First-principles data

1. gas-phase dissociative ionization e⁻ + SiBr(NMe2) → Si(NMe2)⁺ + Br + 2 e⁻: PBE0-D3(BJ)//ωB97X-D3(BJ) (remark: not checked against measurements) 0 K thermochemical threshold energy 10.32 eV
2. ion-pair production in the gas phase (e + NbF5(PH3) → NbF4(PH3)⁺ + F⁻ + e): B2GP-PLYP-D3(BJ)//ωB97X-D3(BJ) (remark: not checked against measurements) 0 K thermochemical threshold energy 9.25 eV
3. dissociative (e,2e) reaction of gas-phase CHF2Cl leading to neutral CHF2 and the Cl⁺ ion: B2GP-PLYP-D3(BJ)//ωB97X-D3(BJ) (remark: this method's mean absolute error is over its lab check's limit) 0 K thermochemical threshold energy 16.42 eV
4. gas-phase DEA reaction WCl2Br3 + e⁻ → WCl2Br2 + Br⁻: r2SCAN-D4//ωB97X-D3(BJ) (remark: not checked against measurements) 0 K thermochemical threshold energy -1.08 eV
5. gas-phase DEA channel CF3OCF3 + e⁻ → CF3O + CF3⁻, parent molecule: bis(trifluoromethyl) ether: r2SCAN-D4//ωB97X-D3(BJ) (remark: not checked against measurements) 0 K thermochemical threshold energy 2.70 eV
6. CH⁻ formation by electron attachment to gas-phase CHBr with loss of a neutral bromine atom: B2GP-PLYP-D3(BJ)//ωB97X-D3(BJ) (remark: not checked against measurements; a ground state's spin is unsure) 0 K thermochemical threshold energy 2.05 eV
7. gas-phase dissociative electron attachment e⁻ + ZrCl3(SMe) → ZrCl3⁻ + SMe: B2GP-PLYP-D3(BJ)//ωB97X-D3(BJ) (remark: not checked against measurements; a ground state's spin is unsure; spin-contaminated) 0 K thermochemical threshold energy 2.38 eV
8. the gas-phase ion-pair formation e⁻ + C7F8 → C7F7⁺ (SMILES F[C](F)c1c(F)c(F)c(F)c(F)c1F) + F⁻ + e⁻, parent molecule: octafluorotoluene: B2GP-PLYP-D3(BJ)//ωB97X-D3(BJ) (remark: not checked against measurements) 0 K thermochemical threshold energy 9.09 eV